Formula & Symmetry & Case & Functional & Remark & Result \\
\hline
strontium magnesium fluoride (SrMgF4) & Cmc2_1, orthorhombic & self-localized electron & r2SCAN & - & self-trapping energy E_ST 0.13 eV; trap level below the conduction band edge 2.56 eV; lattice distortion energy 2.43 eV \\
RbSn2(PO4)3 & R-3 & self-trapped electron & r2SCAN & - & self-trapping energy E_ST 0.64 eV; trap level below the conduction band edge 2.30 eV; lattice distortion energy 1.66 eV; barrier height for site-to-site hopping 0.63 eV \\
Ca2TiO4 & Pnma, orthorhombic & self-trapped hole polaron & r2SCAN & - & self-trapping energy E_ST 0.49 eV; level energy relative to the VBM (E − E_VBM) 1.40 eV; lattice distortion energy 0.91 eV; barrier height for site-to-site hopping 0.22 eV \\
LiNbO3-type zinc metastannate & - & self-localized electron & r2SCAN & no self-trapped carrier was found & self-trapping energy E_ST 0.00 eV \\
Ba2P2TeO9 & P-1, triclinic & self-localized electron & r2SCAN & - & self-trapping energy E_ST 1.51 eV; trap level below the conduction band edge 3.63 eV; lattice distortion energy 2.12 eV; barrier height for site-to-site hopping 0.69 eV \\
Hf3SiO8 & I-42m, tetragonal & self-trapped hole polaron & r2SCAN & - & self-trapping energy E_ST 0.67 eV; level energy relative to the VBM (E − E_VBM) 1.85 eV; lattice distortion energy 1.18 eV; barrier height for site-to-site hopping 0.33 eV \\
orthopyroxene magnesium metagermanate & - & self-trapped hole polaron & r2SCAN & - & self-trapping energy E_ST 0.96 eV; level energy relative to the VBM (E − E_VBM) 2.26 eV; lattice distortion energy 1.30 eV; barrier height for site-to-site hopping 0.42 eV \\
CdSnF6 & R-3, rhombohedral & self-localized electron & r2SCAN & - & self-trapping energy E_ST 0.05 eV; trap level below the conduction band edge 1.59 eV; lattice distortion energy 1.54 eV \\
potassium hexafluoroarsenate (KAsF6) & R-3m, rhombohedral & self-trapped hole polaron & r2SCAN & - & self-trapping energy E_ST 1.40 eV; level energy relative to the VBM (E − E_VBM) 3.85 eV; lattice distortion energy 2.45 eV; barrier height for site-to-site hopping 0.08 eV \\
hexagonal yttrium hydroxide & - & self-localized electron & r2SCAN & no self-trapped carrier was found & self-trapping energy E_ST 0.00 eV \\
beta-Ca3Al2N4 & - & self-localized electron & r2SCAN & no self-trapped carrier was found & self-trapping energy E_ST 0.00 eV \\
Zn4V2O9 & P2_1, monoclinic & self-localized electron & r2SCAN & - & self-trapping energy E_ST 0.64 eV; trap level below the conduction band edge 1.59 eV; lattice distortion energy 0.95 eV; barrier height for site-to-site hopping 0.33 eV \\
cubic BaSnO3 & Pm-3m & self-trapped electron & r2SCAN & no self-trapped carrier was found & self-trapping energy E_ST 0.00 eV \\
RbZn4(BO3)3 & P2/c & self-trapped electron & r2SCAN & no self-trapped carrier was found & self-trapping energy E_ST 0.00 eV \\
Zn2Si2As3P & C2, monoclinic & self-localized electron & r2SCAN & no self-trapped carrier was found & self-trapping energy E_ST 0.00 eV \\
sodalite-type Mg4P6N12S & - & self-trapped hole polaron & r2SCAN & - & self-trapping energy E_ST 0.41 eV; level energy relative to the VBM (E − E_VBM) 1.01 eV; lattice distortion energy 0.60 eV; barrier height for site-to-site hopping 0.15 eV \\
Ba2MgMoO6 & Fm-3m, cubic & self-localized electron & r2SCAN & - & self-trapping energy E_ST 0.27 eV; trap level below the conduction band edge 1.10 eV; lattice distortion energy 0.83 eV \\
Li2Ba2SbAs & P-6m2, hexagonal & self-localized electron & r²SCAN+rVV10 & no self-trapped carrier was found & self-trapping energy E_ST 0.00 eV \\
KCuZrSe3 & Cmcm, orthorhombic & self-trapped hole polaron & r2SCAN & no self-trapped carrier was found & self-trapping energy E_ST 0.00 eV \\
lithium orthoantimonate (Li3SbO4) & P2/c, monoclinic & self-localized electron & r2SCAN & - & self-trapping energy E_ST 0.50 eV; trap level below the conduction band edge 2.26 eV; lattice distortion energy 1.76 eV; barrier height for site-to-site hopping 0.44 eV \\
CuNb3O8 & P2_1/c, monoclinic & self-trapped hole polaron & r2SCAN & - & self-trapping energy E_ST 0.16 eV \\
Al2Te5 & C2/m, monoclinic & self-trapped hole polaron & r²SCAN+rVV10 & no self-trapped carrier was found & self-trapping energy E_ST 0.00 eV \\
C6H2PO2F5 & P2_1, monoclinic & self-trapped hole polaron & r²SCAN+rVV10 & - & self-trapping energy E_ST 0.43 eV; level energy relative to the VBM (E − E_VBM) 0.99 eV; lattice distortion energy 0.56 eV; barrier height for site-to-site hopping 0.43 eV \\
Ti2SnO6 & P-31m & self-trapped hole & r2SCAN & - & self-trapping energy E_ST 0.49 eV; level energy relative to the VBM (E − E_VBM) 1.51 eV; lattice distortion energy 1.02 eV; barrier height for site-to-site hopping 0.08 eV \\